First-principles data

Q: What does r²SCAN+D3(BJ)-ATM give for trigonal AlCu2 (#164)?
A: The formation energy per atom is -0.22 eV/atom.
As measured, AlCu2 (γ) has a formation enthalpy of -68.9 kJ/mol, or -0.238 eV/atom.